DFT results

At the DFT-r2SCAN level, ZnAlPSe(11-20) in R3m shows a surface energy of 0.72 J/m².